Crystal, Case, Functional, Remark, Result
the reaction CH3CH2OH* → CH3CHOH* + H* on Ir(111) precovered with 1.9 (EtCp) per nm², 1.61 nm² cell, RPBE//rev-vdW-DF2, any barrier to entering the layer is left out, energy of the transition state relative to the gas-phase reactant 0.70 eV
reaction Rh(CH2CHCHCH2)(Cp)* → Rh(cyclo[CCHCHCHCH])(CH2CHCHCH2)* + H* on Rh(211) precovered with 7.9 O per nm², 1.78 nm² surface supercell, RPBE//rev-vdW-DF2, "the surface itself rearranges; the layer rearranges into a higher form than its reference, and a lower one may exist", "energy of the transition state relative to the gas-phase reactant 1.72 eV; energy of the transition state less that on the clean surface, both relative to the gas 2.39 eV"
reaction MoH2(EtCp)2* → MoH2(cyclo[C(CHCH3)CHCHCHCH])(EtCp)* + H* on Mo(110) precovered with 9.1 O per nm², 1.75 nm² surface supercell, optB88-vdW//rev-vdW-DF2, the same calculation in rev-vdW-DF2 missed its lab check on clean surfaces' barriers, "energy of the transition state relative to the gas-phase reactant -2.97 eV; energy of the transition state less that on the clean surface, both relative to the gas 1.27 eV"
reaction N2H4* → 2 NH2* on Ru(0001) precovered with 1.3 chd per nm², "1.59 nm² cell, chd: 1,3-cyclohexadiene", optB88-vdW//rev-vdW-DF2, the same calculation in rev-vdW-DF2 missed its lab check on clean surfaces' barriers; the search may have missed a lower arrangement of the layer; any barrier to entering the layer is left out, energy of the transition state relative to the gas-phase reactant -1.11 eV